Calculated properties

Compound  Case  Theory  Remark  Shortest C_ads–Hf_surf bond distance [angstrom]  Shortest H_ads–Hf_surf bond distance [angstrom]  Shortest Ga_ads–O_surf bond distance [angstrom]  Largest Δr(Ga–C) upon adsorption [angstrom]  Largest Δr(C–H) upon adsorption [angstrom]
GaEt3 adsorbed on bare monoclinic HfO2(001)  intact molecule, surface coverage 0.95 nm^-2  r²SCAN+rVV10  the surface is metastable, as it has a lower form  2.53  2.25  1.96  0.158  0.013